Simulation summary

* Ag3Ni2La4 (space group P2/m, no. 10): r²SCAN mean Bader charge (La) 1.26 e, mean Bader charge (Ni) -0.98 e, mean Bader charge (Ag) -1.02 e